DFT results

| formula | space group | case | method | result | measured |
|---|---|---|---|---|---|
| cubic Ga3Lu | Pm-3m | neutral Lu on the Ga site, supercell size: 32 atoms | DFT-r2SCAN | mean density of states in a window of roughly ±0.4 eV centred on EF 0.338 states/eV per atom | - |
| trigonal TiZr2N3 | P-3m1 | Zr-site Hf, on 1 of 8 sublattice sites | DFT-PBE | mean density of states in a window of roughly ±0.4 eV centred on EF 0.341 states/eV per atom | - |
| VPt3 | Pm-3m | - | DFT-PBEsol | mean density of states in a window of roughly ±0.4 eV centred on EF 1.024 states/eV per atom; spin polarization near the Fermi level 65.82 %; largest single-site spin moment (m_max) 1.363 μ_B | VPt3 (phase not stated): ordered moment = 1 μB (for V, 1.7 K, atomically ordered) |
| orthorhombic Ir2TiWO8 | Immm | - | DFT-PBE | mean density of states in a window of roughly ±0.4 eV centred on EF 0.335 states/eV per atom | - |
| orthorhombic TiWSi2 | Pmm2 | neutral vacant W site, supercell size: 32 atoms | DFT-PBEsol | mean density of states in a window of roughly ±0.4 eV centred on EF 0.516 states/eV per atom | - |
| hexagonal Pd5Sr | P6/mmm | Sr-site La, dopant: La, 16.7% | BLYP | mean density of states in a window of roughly ±0.4 eV centred on EF 0.809 states/eV per atom | - |
| tetragonal FeNaAs | P4/nmm | Na-site Cd, on 1 of 8 sublattice sites | WC | mean density of states in a window of roughly ±0.4 eV centred on EF 0.687 states/eV per atom; total magnetization of the cell 0.000 μ_B; largest single-site spin moment (m_max) 2.123 μ_B | - |
| rhombohedral Nb2Ta3C5 | R-3m | neutral vacant Ta site (site 1 of 2), supercell size: 40 atoms | DFT-PBE | mean density of states in a window of roughly ±0.4 eV centred on EF 0.312 states/eV per atom | - |
| hcp Li | P63/mmc | Zn substitutional, on 1 of 36 sublattice sites | DFT-PBE | mean density of states in a window of roughly ±0.4 eV centred on EF 0.442 states/eV per atom | - |
| tetragonal Al3CuNi2 | P4mm | Ni-site Ga (next to 9 Al, 1 Cu and 4 Ni), on 1 of 8 sublattice sites | r2SCAN+rVV10 | mean density of states in a window of roughly ±0.4 eV centred on EF 0.309 states/eV per atom | - |
| W2SnTiS4Se4 | - | 2D slab | DFT-PBE | mean density of states in a window of roughly ±0.4 eV centred on EF 0.399 states/eV per atom; enthalpy of mixing from the two-dimensional end members TiWS2Se2 and SnWS2Se2 of the same structure type 41.37 meV/atom | - |
| monoclinic Nb3TaN4 | Cm | neutral vacant Nb site (site 2 of 3), supercell size: 24 atoms | DFT (LDA) | mean density of states in a window of roughly ±0.4 eV centred on EF 0.237 states/eV per atom | - |
| tetragonal Al2AgCo | P4/mmm | neutral Co on the Ag site, supercell size: 32 atoms | DFT-PBEsol | mean density of states in a window of roughly ±0.4 eV centred on EF 0.422 states/eV per atom; spin polarization near the Fermi level 3.74 %; total magnetization of the cell 4.494 μ_B; largest single-site spin moment (m_max) 0.716 μ_B | - |
| tetragonal PbZnPd6 | P4/mmm | Pb-site Cd, on 1 of 4 sublattice sites | DFT (LDA) | mean density of states in a window of roughly ±0.4 eV centred on EF 0.842 states/eV per atom | - |
| tetragonal Au3Pt3W2 | P4mm | - | revPBE | mean density of states in a window of roughly ±0.4 eV centred on EF 1.385 states/eV per atom | - |
| orthorhombic CrV3O8 | Cmmm | vanadium-site Ta (site 2 of 2), on 1 of 6 sublattice sites | vdW-DF-cx | mean density of states in a window of roughly ±0.4 eV centred on EF 0.357 states/eV per atom; spin polarization near the Fermi level 76.02 %; total magnetization of the cell 9.999 μ_B; largest single-site spin moment (m_max) 2.370 μ_B | - |